- Ba2MgInZn2Ga4 [#21]: PBEsol B0 50 GPa